{"compound": "ordered CsLiCdTe1.5Se0.5", "space_group": "C2", "method": "r²SCAN-L", "average volume per atom [Å3/atom]": 33.1}
{"compound": "NaAlPo2", "space_group": "I4/mcm", "method": "r²SCAN+D3(BJ)-ATM", "remark": "doubtful", "ε∞ (isotropic average)": 8.391, "direction-averaged n(0)": 2.897}